DFT results

the RPA on the bulk modulus (on r2SCAN's orbitals) predicts that Be3O4Zn (I-42m, tetragonal) has a RPA bulk modulus of 197 GPa.